Crystal, Symmetry, System, Theory, Remark, Result, measured
willemite-II Si3N4, I-43d, -2.4% uniaxial strain along [111], PBE, -, cell parameter a 6.455 Å; volumetric mass density 3.466 g/cm^3; mean NN distance 1.741 Å; minimum first-shell coordination distance d_min of Si 1.739 Å; longest Si–neighbour distance in the first coordination sphere 1.757 Å; mean lateral strain ε_lat 0.428 %, unstrained Si3N4 (phase not stated): density 3.18 g/cm³ (whiskers)
Sr2ZrTiO6, P4/mmm, at 6 GPa, PBEsol, -, cell parameter a 3.992 Å; length of lattice vector c 7.917 Å; volumetric mass density 5.402 g/cm^3; mean NN distance 2.113 Å; minimum first-shell coordination distance d_min of Ti 1.890 Å; longest Ti–neighbour distance in the first coordination sphere 1.996 Å, -
HfMoN2, P-6m2, uniaxial strain ∥ [1-100]: -2%, MACE-MPA-0 (machine-learned potential), -, E_strained − E_unstrained 4.809 meV per atom; axial stress under uniaxial loading (tensile positive) -7.171 GPa, -
SrGa2H2, P-3m1, -, LAK, -, density of states within about 0.2 eV of the Fermi energy 0.035 states/eV per atom, -
V2Ni, Fm-3m, at 6 gigapascals, PBE, -, lowest zone-center optical phonon frequency (negative if imaginary) 233.6 1/cm, -
Ca2CuNiO6, P4/mmm, -, BLYP, doubtful: it includes the strain energy of another functional's geometry, heat of formation -1.52 eV atom⁻¹, -
LiAgSe, P4/nmm, under biaxial strain of +1% in the (001) plane, PBE, -, calculated E_g^dir 0.679 eV, -
YGaAlN3, Amm2, at the lattice parameters of YScAlN3, PBEsol, -, mean NN distance 2.069 Å; d_avg (Ga site to first-shell neighbours) 2.213 Å, -